DFT results

According to r2SCAN ΔSCF, Se on Si's site next to Te on Si's site in diamond cubic Si (Fd-3m) (charge 0, atom: Se with 3 Si at 2.43 Å, part of the defect) (remark: such values missed their lab check, which had only other elements; one k-point can split like atoms by about 0.3 eV) has an initial-state part of the Se 3d shift (relative to Se on Si's site at charge 0) of -0.93 eV.